Computed values

Crystal	System	Method	Remark	Shortest bond length Ti-Br [Å]	Longest bond length Ti-Br [Å]	Shortest bond length Ti-Mo (to the surface) [Å]	Longest bond length Ti-Mo (to the surface) [Å]	Height above the adsorbate-free surface's top heavy atom [Å]
pristine molybdenum (110) substrate	Ti atom (bonded to 4 Br, and to 4 Mo of the surface) of intact adsorbed TiBr4, adsorbate coverage of 0.89 per nm²	r2SCAN+rVV10	partly dissociated, with a bond stretched by over 18%; at best metastable, as a reacted form is lower	2.61	2.90	2.51	3.25	2.0